DFT results

With DFT (r2SCAN), we obtain for an O atom (bonded to 3 In; 3.35 Å from the defect) at interstitial H (charge -1; as H on metal; nearest metals In at 1.7 Å, Zn at 3.0 Å, Ga at 3.2 Å, Zn at 3.4 Å and Zn at 3.5 Å) in InGaZnO4 (amorphous, quench rate = 270 K/ps) (remark: not checked against measurements; a learned potential made the glass; usually not the lowest form at this charge; without the cell's charged background, about 0.2 eV higher per unit of positive charge; with the core hole its sign may differ) an initial-state contribution to the O 1s binding energy shift from the average over O atoms in the defect-free film of -0.43 eV and an O 1s binding energy shift in the initial-state approximation, relative to the same atom without the defect of -0.17 eV.